MoSi [P2_13], on the lattice of VSi / r²SCAN / minimum optical phonon frequency ω_min at the Γ point (imaginary modes negative): 142.3 cm^-1
Al5C3N [P63mc], -1% biaxial strain in the (0001) plane / PBEsol / minimum optical phonon frequency ω_min at the Γ point (imaginary modes negative): 80.06 cm^-1 / ε_∞ (isotropic average): 7.201 / orientationally averaged refractive index in the long-wavelength limit: 2.683
wurtzite MgSe, +1.2% biaxial strain in the (10-10) plane / PBEsol / minimum optical phonon frequency ω_min at the Γ point (imaginary modes negative): 53.65 cm^-1 / orientation-averaged phonon thermal conductivity at 300 K: 17.14 W/m·K / κ_L (⊥ c, 300 K): 16.26 W/m·K / c-axis lattice thermal conductivity at 300 K: 18.89 W/m·K / κ_l,avg (300 K, no isotope scattering): 18.35 W/m·K
Mn2NiSn [F-43m] / r²SCAN (remark: not the ground state; doubtful: the result may have an error that comes from the set-up or the analysis) / minimum optical phonon frequency ω_min at the Γ point (imaginary modes negative): -221.6 cm^-1